Computed values

rev-vdW-DF2 gives the band of the O-H stretch of weakly hydrogen-bonded OH bonded to Si (one mode per cell) at the reacting site before the step Si-O-H* + HfCl4 → Si-O-HfCl3* + HCl (earlier: SiCl4 binds at O-H and loses Cl as HCl, then H2O replaces the grafted group's Cl with OH, releasing HCl (three times)) on α-cristobalite SiO₂(101) slab bearing 4.9 single silanols (≡Si-OH) per square nanometer of surface (1.6 nm² cell) (remark: not checked against measurements) an infrared intensity I⊥ (per cell, field perpendicular to the surface plane) of 2.5 km/mol.